crystal & symmetry & functional & result \\
\hline
HfP2S6 & No. 146 & r2SCAN & sliding energy barrier 0.64 meV/Å^2; sliding barrier ΔE_slide (larger value if there are two inequivalent gaps) 0.64 meV/Å^2 \\
Cu5Ge2Ni2Sb2Sn4 & No. 164 & r2SCAN & calculated bandgap 0.00 eV \\
Ca3LaSb3 & No. 148 & HSE06 & calculated min. direct gap 1.01 eV; bandgap calculated with spin–orbit coupling (SOC) 0.68 eV \\
In2MgN2 & No. 166 & r2SCAN & volumetric mass density 6.45 g cm⁻³; energy relative to the most stable decomposition products 14 meV/atom; cohesive energy 3.56 eV per atom \\